Simulation summary

β-boron trioxide in Cmc21, no. 36 by r²SCAN+rVV10 => energy of formation -2.58 eV/atom; vs experiment: B2O3 (amorphous): formation enthalpy -297.6 kcal/mol (298 K, glass)
Rb7TlGe7SiTe12 in R3, no. 146 by r²SCAN+rVV10 => density 4.70 g/cm³, energy above competing phases 128 meV/atom, cohesive energy 3.03 eV/atom
MnPd7 in Fm-3m by r2SCAN meta-GGA => volume 14.9 Å³/atom
Zn2In2Se5 in I-4, no. 82 by r²SCAN+rVV10 => net moment 0.00 μB/atom
CrRu in Pmma, no. 51, double counting: fixed, bands: r2scan, kelvin: 600 by r²SCAN+DMFT at 600 K with a fixed double counting, paramagnetic => paramagnet's gap by DMFT 0.0 eV, mass enhancement by DMFT 1.30, electronic heat capacity coefficient γ by DMFT, per formula unit 9.3 mJ/(mol K²), paramagnet's largest lasting local moment along one axis by DMFT 0.50 μB, largest instantaneous local moment along one axis by DMFT 2.07 μB
Y11Sb5O28 in Pm by r2SCAN meta-GGA => net moment 0.00 μB/atom
Ga3Se4 in P-43m, no. 215 by r²SCAN+rVV10 => volume 25.3 Å³/atom
Mn2FeIr in P4/mmm, no. 123 by r²SCAN, by a search for non-collinear orders => net moment with spins free to turn 1.35 μB per formula unit